Computed values

Li3Ca2RuO6 [C2/m] by r²SCAN -> Ru 4d orbital occupancy per atom 5.6, occupied Ru 4d band centre relative to the VBM -4.02 eV, O 2p orbital occupancy per atom 5.2, occupied O 2p band centre relative to the VBM -2.35 eV
ThNiAl [P-62m] by r²SCAN -> Th 6d orbital occupancy per atom 3.0, centre of gravity of the occupied Th 6d states with respect to the Fermi energy -2.55 eV, Th 5f orbital occupancy per atom 0.6, centre of gravity of the occupied Th 5f states with respect to the Fermi energy -1.61 eV, Ni 3d orbital occupancy per atom 8.8, centre of gravity of the occupied Ni 3d states with respect to the Fermi energy -2.29 eV
La2Ni3IrGa4 [P-4m2] by r²SCAN -> La 5d orbital occupancy per atom 2.2, centre of gravity of the occupied La 5d states with respect to the Fermi energy -2.70 eV, La 4f orbital occupancy per atom 0.2, centre of gravity of the occupied La 4f states with respect to the Fermi energy -1.74 eV, Ni 3d orbital occupancy per atom 8.9, centre of gravity of the occupied Ni 3d states with respect to the Fermi energy -1.83 eV
Li4InTaO6 [C2] by r²SCAN -> In 5s orbital occupancy per atom 0.5, occupied In 5s band centre relative to the VBM -4.85 eV, In 5p orbital occupancy per atom 0.7, occupied In 5p band centre relative to the VBM -3.16 eV, Ta 5d orbital occupancy per atom 2.4, occupied Ta 5d band centre relative to the VBM -3.44 eV